Computed values

* single In atom on freestanding 1T-HfS2 monolayer with one S vacancy in the top S layer: RPBE on r²SCAN+rVV10 geometries (remark: not checked against measurements) energy barrier for penetration through the sheet from above, measured from the landing site 3.80 eV, penetration barrier from below, relative to the landing site 3.58 eV